Simulation summary

crystal & case & method & remark & molecular adsorption energy (negative if bound) [eV] \\
\hline
bare tungsten(110) & H2O adsorbed on a full inhibitor layer of trimethoxy(phenyl)silane (bound by SiPh(OMe)3 → SiC9H13O3* + ½ H2; 1.3 per nm²), 1.48 nm² cell & optB88-vdW//r2SCAN+rVV10 & r2SCAN+rVV10 missed its lab check on layers' densities and losses; includes a rearrangement of the surface; some of the layer's molecules broke further as it was packed & -0.84 \\
HfO2 (amorphous, bare surface) & HfCl4 adsorbed on a full inhibitor layer of aniline (bound by aniline → C6H6N* + H*; 1.7 per nm²), 1.19 nm² cell & rev-vdW-DF2//r2SCAN+rVV10 & not checked against measurements; one patch of a glass that a learned potential made & -1.88 \\